Calculated properties

r2SCAN meta-GGA predicts that MnPd6Bi [P4/mmm] has an average volume per atom of 16 Å^3/atom.

DFT (PBEsol) predicts that manganese on the molybdenum site in RbMo3S3 [P63/m] (doped with 16.7% manganese) has a total spin magnetic moment of the cell of 1 μ_B and a largest atomic spin magnetic moment of 1.220 μ_B.

r2SCAN+rVV10 gives ruthenium on the platinum site (site 1 of 3) in La2Pt4CuSi3 [C222] (1 out of 12) (remark: doubtful: it includes the strain energy of another functional's geometry) a substitution energy E_sub of 0.3 eV.

HSE06 hybrid DFT predicts that the (010) surface plane of RbNa4I5 [C2/m] (slab thickness = 9.3 Å) has a computed band gap of 4.2 eV.

vdW-DF-cx gives Cd8Zr3TiO16 [P2] (remark: doubtful: it includes the strain energy of another functional's geometry) an alloy formation enthalpy from the P4322 parent compounds Cd2TiO4 and Cd2ZrO4 of 3.501 meV/atom.

HSE06 hybrid DFT gives a neutral vacant aluminum site in Ti3Nb2Al2C3 [R-3m] (40-site supercell, all Δμ = 0 relative to the elemental phases) (remark: doubtful: it includes the strain energy of another functional's geometry) a formation energy E_f of 3.6 eV.

r2SCAN meta-GGA predicts that a neutral vacant selenium site (5-fold site) in SrCuBiSe3 [P-1] (supercell of 36 atoms) has an average outward breathing displacement of the defect's nearest neighbours of -0.071 angstrom and a maximum displacement of a host atom from its unrelaxed position of 0.369 angstrom.

r2SCAN+SOC gives a neutral vacant germanium site (site 8 of 8) in Sn3SiGe4 [Cm] (supercell of 48 atoms) (remark: doubtful: a label or description may not fit the structure that was computed) a N(E) within ~0.4 eV of E_F of 0.153 states/eV per atom.

r2SCAN+D3(BJ) predicts that the (010) surface of TiPdSi [Pnma] (3.7 Å film) has an electron work function of 4.5 eV.

HSE06 hybrid DFT gives VP4 [C2/c] (remark: doubtful: it includes the strain energy of another functional's geometry) a formation energy of -0.4 eV per atom.

r2SCAN meta-GGA gives ruthenium on the niobium site in WC-type NbN (1 out of 18) a lattice constant a of 2.953 angstrom, a c-axis lattice parameter of 2.866 angstrom, an average of the 6 shortest interatomic distances from the doping site of 2.317 angstrom and a relative change in volume per atom of -0.151 %.

HSEsol predicts that a neutral vacant sodium site (site 1 of 2) in Na2CdMnCl6 [R3] (supercell of 30 atoms) has a computed maximum gap around the Fermi energy of 3.385 eV, a computed ε(lowest unoccupied) − ε(highest occupied) of 0.000 eV, a total spin magnetic moment of the cell of 14 μ_B and a largest atomic spin magnetic moment of 4.559 μ_B.